At the DFT (PBEsol) level, the BaRh₂Si₂ (010) surface (P2₁/c, #14) (13.3 Å film) shows a calculated band gap of 0.00 eV. At the hybrid DFT (HSE06) level, Ag₂GeS₂Se (Cmc2₁, #36) shows a calculated band gap of 1.51 eV. At the DD-RSH-CAM level, CdHf₂MgO₁₀Ti₂ (Cm, #8) shows a calculated band gap of 6.28 eV. Experimentally, bulk Ta2C (hexagonal L'3 type, P63/mmc) has a band gap of 0 eV (a metal, no gap). At the r2SCAN+SOC level, the (10-10) surface of Ta2C (P-31m) (7.8 Å film) shows a calculated band gap of 0.00 eV. At the hybrid DFT (HSE06) level, a thin (110)-oriented layer of N₅ScZr₄ (about 10 Å thick ({210} on the underlying cubic axes), with O for the outermost N) shows a calculated band gap of 0.00 eV. According to optPBE-vdW, the (100) surface of PuOBr (P4/nmm) (6.1 Å film) (remark: doubtful) has a calculated band gap of 0.00 eV. At the sX-LDA level, CuMgP (P4/nmm, #129) (remark: doubtful: the gap is so narrow that the bands may be crossed or inverted) shows a calculated band gap of 0.12 eV. According to RS-DDH, Cl₄Cs₂I₂Te (I4/mmm, #139) has a calculated band gap of 3.37 eV. At the DFT (PBEsol) level, a thin (110)-oriented layer of AlPt (about 9 Å thick, with In for the outermost Al) shows a calculated band gap of 0.00 eV. According to DFT (PBEsol), a (100) film of HfAgZn (about 8 Å thick (on the ordered crystal's own axes), with Pd for the outermost Ag) has a calculated band gap of 0.00 eV. At the hybrid DFT (HSE06) level, the AlNNiSc (101) surface (P4/nmm, #129) (9.4 Å film) shows a calculated band gap of 0.00 eV. According to hybrid DFT (HSE06), the (10-10) surface of Fr2ThI6 (P-3m1) (14.5 Å film) has a calculated band gap of 4.17 eV. According to DFT (r2SCAN), the CsI₃Zn (110) surface (C2/m, #12) (8.2 Å film) has a calculated band gap of 4.00 eV. According to DFT (PBEsol), Mg₂SSe₈TeZn₈ (C2, #5) (remark: doubtful: it relaxed to a cell whose proportions differ from the given one's by over 8%) has a calculated band gap of 1.42 eV. At the hybrid DFT (HSE06) level, the (100) surface of V7Ge (I4/mmm) (10.5 Å film) shows a calculated band gap of 0.00 eV. According to HISS, the In₅SrY₄ (110) surface (P4/mmm, #123) (5.3 Å film) has a calculated band gap of 0.00 eV. According to r2SCAN+SOC, the Au₃Cu₂Ge (110) surface (P4/mmm, #123) (4.4 Å film) has a calculated band gap of 0.00 eV. According to HISS, the Fe₂MnNi (11-20) surface (R-3m, #166) (3.6 Å film) has a calculated band gap of 0.00 eV. At the OFR2 level, a thin (101)-oriented layer of Ir₃Si (about 11 Å thick) shows a calculated band gap of 0.00 eV. According to DFT (PBEsol), the NbO₈TiW₂ (010) surface (Cmm2, #35) (6.9 Å film) has a calculated band gap of 0.00 eV. At the hybrid DFT (HSE06) level, the BiCsF₆Hg (11-20) surface (P312, #149) (6.2 Å film) shows a calculated band gap of 5.61 eV. At the r2SCAN+D3(BJ) level, the (010) surface of Sr2ZnAl3 (Cm) (11.7 Å film) shows a calculated band gap of 0.00 eV. At the DFT (PBEsol) level, HgSSi (Pmn2₁, #31) shows a calculated band gap of 0.00 eV. At the DFT (r2SCAN) level, As₂Be₂GePSbSi (P1, #1) shows a calculated band gap of 0.27 eV.